DFT results

Task: estimate the PBEsol result for NiAl$_7$ (space group C2/m, no. 12).
Answer: calculated band gap 0.00 eV

Task: estimate the HSE06 result for Au2ZnGeS3Te (space group Cm, no. 8).
Answer: calculated band gap 0.54 eV

Task: estimate the PBEsol result for RuPd$_5$ (space group P$\bar{6}$2m, no. 189) (+1.5% [11$\bar{2}$0] uniaxial strain).
Answer: calculated band gap 0.00 eV

Q: What does B1WC give for GaAl$_2$BSb$_4$ (space group Amm2, no. 38)?
A: The calculated band gap is 0.50 eV.